Simulation summary

1. Fe3AlSi2 (P4/mmm): DFT-r2SCAN incompressibility 247 GPa
2. Ho2Ni2In (Cmmm): r2SCAN+rVV10 incompressibility 91 GPa
3. InCuPd4 (C2/m): DFT-r2SCAN incompressibility 160 GPa
4. NbTa3C4 (P-6m2): DFT-r2SCAN incompressibility 332 GPa
5. I-MoCu2S4 (I-42m): r2SCAN+rVV10 incompressibility 33 GPa
6. Ga6Ni6Li (Immm): DFT-r2SCAN incompressibility 141 GPa
7. Zr2N (P42/mnm): DFT-r2SCAN incompressibility 184 GPa
8. AlTcTi2 (Fm-3m): DFT-r2SCAN incompressibility 170 GPa
9. Ni7CoSi8 (Pm): DFT-r2SCAN incompressibility 186 GPa
10. W7NiY16O48 (P1): DFT-r2SCAN incompressibility 147 GPa
11. Pd3LaO4 (Pm-3n): DFT-r2SCAN incompressibility 182 GPa
12. MgSc2O (R-3m): r2SCAN+rVV10 incompressibility 83 GPa
13. GaHg2CuS4 (I-4): r2SCAN+rVV10 incompressibility 74 GPa
14. CuFeO3 (R-3): r2SCAN+U incompressibility 209 GPa
15. W3TeO12 (P1): DFT-r2SCAN incompressibility 64 GPa
16. YCaSbSe4 (P2/m): r2SCAN+rVV10 incompressibility 46 GPa